{"compound": "KRb2P", "space_group": "Fm-3m", "method": "PBEsol", "remark": "without LO-TO splitting", "highest-frequency Γ mode without LO–TO splitting [cm-1]": 124}
{"compound": "monoclinic Ca4SnAs7", "space_group": "Cm", "method": "r2SCAN", "formation energy from the elements [eV per atom]": -0.81}
{"compound": "tetragonal Zr3Pd4As4", "space_group": "I-42m", "method": "r²SCAN+SOC", "cell volume per atom [A^3/atom]": 20.3}
{"compound": "rhombohedral HfNb4", "space_group": "R-3m", "method": "PBEsol", "elastic constant C33 [GPa]": 226.9, "elastic constant C44 [GPa]": 46.90, "Poisson's ratio (Voigt–Reuss–Hill average)": 0.381, "speed of sound (longitudinal, polycrystalline) [km s⁻¹]": 4.670, "polycrystalline shear wave velocity [km s⁻¹]": 2.051, "Debye temperature from elastic constants [K]": 262.2}